Computed values

Compound & Space group & Functional & Result \\
\hline
Rb₂Cr₂NpS₆ & C2/m, no. 12 & DFT-r2SCAN & average Bader volume per Rb atom 27.6 Å³; average Bader volume per Cr atom 10.1 Å³; average Bader volume per Np atom 18.9 Å³; average Bader volume per S atom 28.5 Å³ \\
LaCu4 & I4/mmm & DFT-r2SCAN & average Bader volume per La atom 21.6 Å³; average Bader volume per Cu atom 15.9 Å³ \\
Ti2CrPd & P4/mmm & DFT-r2SCAN & average Bader volume per Ti atom 10.7 Å³; average Bader volume per Cr atom 16.6 Å³; average Bader volume per Pd atom 20.8 Å³ \\
La₂ScRh₄Sb₃ & P4̄m2, no. 115 & DFT-r2SCAN & average Bader volume per La atom 22.6 Å³; average Bader volume per Sc atom 11.8 Å³; average Bader volume per Rh atom 22.4 Å³; average Bader volume per Sb atom 23.2 Å³ \\
ordered Ta₀.₅Nb₀.₅Pd₃ & Pmm2, no. 25 & DFT-r2SCAN & average Bader volume per Ta atom 13.0 Å³; average Bader volume per Nb atom 12.8 Å³; average Bader volume per Pd atom 16.0 Å³ \\
MgZr₂Ga₉ & P4/mmm, no. 123 & DFT-r2SCAN & average Bader volume per Mg atom 5.9 Å³; average Bader volume per Zr atom 15.1 Å³; average Bader volume per Ga atom 19.0 Å³ \\
HfMo & Imma, no. 74 & DFT-r2SCAN & average Bader volume per Hf atom 15.7 Å³; average Bader volume per Mo atom 21.1 Å³ \\
AcPaMo₂O₈ & I4̄, no. 82 & r2SCAN+U & average Bader volume per Ac atom 19.3 Å³; average Bader volume per Pa atom 15.2 Å³; average Bader volume per Mo atom 12.0 Å³; average Bader volume per O atom 12.8 Å³ \\
Pt9CuGa2 & P4/mmm & DFT-r2SCAN & average Bader volume per Pt atom 16.3 Å³; average Bader volume per Cu atom 10.0 Å³; average Bader volume per Ga atom 10.1 Å³ \\
RbMnH₃ & P6₃/mmc, no. 194 & DFT-r2SCAN & average Bader volume per Rb atom 29.6 Å³; average Bader volume per Mn atom 13.0 Å³; average Bader volume per H atom 13.1 Å³ \\
NpPS & Cm, no. 8 & DFT-r2SCAN & average Bader volume per Np atom 19.2 Å³; average Bader volume per P atom 19.9 Å³; average Bader volume per S atom 22.7 Å³ \\
vanadium(IV) fluoride & I4/mmm, no. 139 & r2SCAN+U+rVV10 & average Bader volume per V atom 6.6 Å³; average Bader volume per F atom 13.0 Å³ \\